Crystal & Case & Theory & Remark & Result \\
\hline
P-4m2 phase of Si$_{3}$Ge with boron substituted for 2.08% of its silicon atoms (7.5×10²⁰ dopants per cm³) & ordered alloy, periodic array of neutral dopants, site beside 4 Si, at the undoped r2SCAN lattice, site symmetry -42m, no spin-orbit coupling & LAK on r2SCAN geometries & not checked against measurements; another form is close in energy, and other methods may prefer it & E$_{V}$ − E$_{F}$ (undoped host with the same number of holes in jellium) 0.278 eV \\
self-trapped hole center in the peroxide configuration (q = +2) in amorphous In-Ga-Zn oxide (3:1:1 cation ratio) & on atoms within a few Å of an O site at the top of the valence band, originally bonded to Zn at 1.98 Å, Ga at 2.01 Å, In at 2.14 Å, In at 2.27 Å, Fermi level at the conduction band minimum, against the perfect film & DD-PBE0 & a learned potential made the glass; not checked against measurements, and a related check on crystals missed; one site in one model & formation energy in charge state +2 3.23 eV \\